DFT results

low-density a-InGaZnO4 (ρ = 4.75 g/cm³), O atom (bonded to 2 Ga and 1 Zn; 2.82 Å from the defect) at interstitial H (charge +1; as a hydroxyl; nearest metals Ga at 2.3 Å, Ga at 2.6 Å, In at 2.7 Å, Ga at 2.9 Å and Ga at 3.1 Å); r²SCAN (remark: such values missed their lab check; a learned potential made the glass; includes a lasting rearrangement of the glass); nuclear quadrupole coupling constant C_Q of ¹⁷O: 5.98 MHz; quadrupolar asymmetry: 0.27
a-In-Zn-O (cation ratio In:Zn = 1:1), O atom (bonded to 3 In and 1 Zn; 3.78 Å from the defect) at an O vacancy (charge 0; the missing O was bonded to 3 In; nearest metals In at 1.8 Å, In at 1.9 Å, In at 2.7 Å, Zn at 3.0 Å and Zn at 3.3 Å); LAK on r2SCAN geometries (remark: such values missed their lab check; a learned potential made the glass); nuclear quadrupole coupling constant C_Q of ¹⁷O: -2.37 MHz
In-Ga-Zn oxide (amorphous, 2:1:1 metal atomic ratio), O atom (bonded to 2 In and 1 Ga at 1.89 to 2.08 Å), undefected host, quenched structure no. 6; r2SCAN with semicore states (remark: such values missed their lab check; a learned potential made the glass); nuclear quadrupole coupling constant C_Q of ¹⁷O: 3.99 MHz
In-Ga-Zn oxide (amorphous, 2:2:1 metal atomic ratio), O atom (bonded to 1 Ga and 2 Zn; 3.85 Å from the defect) at interstitial H (charge +1; as a hydroxyl; nearest metals Zn at 2.3 Å, Zn at 2.5 Å, In at 2.7 Å, Ga at 2.9 Å and Ga at 3.0 Å); HSE06 on r2SCAN geometries (remark: such values missed their lab check; a learned potential made the glass; includes a lasting rearrangement of the glass); nuclear quadrupole coupling constant C_Q of ¹⁷O: 2.82 MHz
a-In-Ga-O (cation ratio In:Ga = 1:2), O atom (bonded to 2 In and 1 Ga; 2.68 Å from the defect) at an O vacancy holding one H (charge +1; as H on metal; the missing O was bonded to 4 In; nearest metals In at 2.1 Å, In at 2.2 Å, In at 2.3 Å, Ga at 3.3 Å and In at 3.6 Å); HSE06 on r2SCAN geometries (remark: such values missed their lab check; a learned potential made the glass); nuclear quadrupole coupling constant C_Q of ¹⁷O: 4.10 MHz
amorphous In2O3, O atom (bonded to 4 In; 3.09 Å from the defect) at an O vacancy holding one H (charge +1; as H on metal; the missing O was bonded to 4 In; nearest metals In at 1.9 Å, In at 2.2 Å, In at 2.3 Å, In at 2.5 Å and In at 3.7 Å); LAK on r2SCAN geometries (remark: such values missed their lab check; a learned potential made the glass); nuclear quadrupole coupling constant C_Q of ¹⁷O: -2.35 MHz
In-Ga-Zn oxide (amorphous, 4:1:1 metal atomic ratio), O atom (bonded to 3 In and 1 Zn; 3.21 Å from the defect) at interstitial H (charge -1; as a hydroxyl; nearest metals Ga at 2.5 Å, In at 2.6 Å, In at 2.7 Å, Ga at 2.8 Å and In at 3.1 Å); r²SCAN (remark: such values missed their lab check; a learned potential made the glass; metals trap two of the electrons, and in HSE06 such forms are almost never as stable as charge +1; includes a lasting rearrangement of the glass); nuclear quadrupole coupling constant C_Q of ¹⁷O: 1.90 MHz; quadrupolar asymmetry: 0.67
amorphous In-Ga-Zn oxide (In:Ga:Zn = 1:2:1), O atom (bonded to 3 Ga at 1.84 to 1.93 Å) (the higher in coupling of 2 such), defect-free, quenched sample 3; r2SCAN with semicore states (remark: such values missed their lab check; a learned potential made the glass); nuclear quadrupole coupling constant C_Q of ¹⁷O: 5.93 MHz
In-Ga-Zn oxide (amorphous, 1:1:2 metal atomic ratio), O atom (bonded to 2 Ga and 2 Zn; 3.57 Å from the defect) at interstitial H (charge +1; as a hydroxyl; nearest metals Zn at 2.3 Å, Zn at 2.6 Å, Zn at 2.6 Å, In at 2.7 Å and In at 2.8 Å); LAK on r2SCAN geometries (remark: such values missed their lab check; a learned potential made the glass); nuclear quadrupole coupling constant C_Q of ¹⁷O: 2.74 MHz